Calculated properties

At the PBEsol level, ordered HgS₀.₅Se₀.₅ (space group Pmn2₁) shows a VRH shear modulus G of 14.91 GPa, an E_VRH of 41.05 GPa, a VRH Poisson's ratio of 0.377, a longitudinal wave velocity of the polycrystalline aggregate of 3.095 km s⁻¹, a shear sound speed (polycrystalline) of 1.377 km s⁻¹ and a Debye temperature from elastic constants of 154.1 K.

According to Stillinger-Weber (force field), Cd₇S₃SeTe₃ (space group R3m) has a VRH shear modulus G of 26.47 GPa, an E_VRH of 67.34 GPa, an elastic stiffness coefficient c11 of 83.13 GPa, an elastic stiffness coefficient c12 of 30.63 GPa, an elastic stiffness coefficient c13 of 30.13 GPa and an elastic stiffness coefficient c33 of 95.59 GPa.

At the PET-OMAD-S (machine-learned potential) level, barium diazenide (space group I4/mmm) shows a VRH shear modulus G of 20.97 GPa, an E_VRH of 56.71 GPa, an elastic stiffness coefficient c11 of 76.23 GPa, an elastic stiffness coefficient c12 of 68.12 GPa, an elastic stiffness coefficient c13 of 14.12 GPa and an elastic stiffness coefficient c33 of 255.6 GPa.

At the PET-OMAD-S (machine-learned potential) level, TiRuAl6 (space group P4/mmm) shows a VRH shear modulus G of 51.61 GPa, an E_VRH of 134.5 GPa, an elastic stiffness coefficient c11 of 173.6 GPa, an elastic stiffness coefficient c12 of 65.09 GPa, an elastic stiffness coefficient c13 of 102.3 GPa and an elastic stiffness coefficient c33 of 135.4 GPa.